DFT results

Calculations on an In atom (bonded to 6 O; 3.75 Å from the defect) at an O vacancy (charge 0; the missing O was bonded to 3 In and 1 Zn; nearest metals In at 1.3 Å, In at 2.1 Å, Zn at 2.2 Å, In at 2.9 Å and Ga at 3.0 Å) in non-crystalline InGaZnO4 with DFT (r2SCAN) (remark: such values missed their lab check, which had only other elements; a learned potential made the glass) yield a ¹¹⁵In nuclear quadrupole coupling constant (C_Q) of 229 MHz and an asymmetry η_Q of the quadrupole coupling tensor of 0.12.